First-principles data

Si-C oxidation in Si(OH)2F-CH2SiH3 (SiC or SiCO cluster model) by peroxyethanoic acid, aqueous, stepwise oxidation mechanism, 3 additional explicit waters, etchant concentration 1 mol/L | LC-ωPBE-D3(BJ)/SMD//B3LYP-D4 (remark: this method missed its lab check; in ωB97M-V/SMD it lies below a neighboring minimum, so is no barrier from that side) | Gibbs energy of activation for TS1 measured from the separated reactants (Si-O formation and H transfer, 25 °C): 60.2 kJ mol⁻¹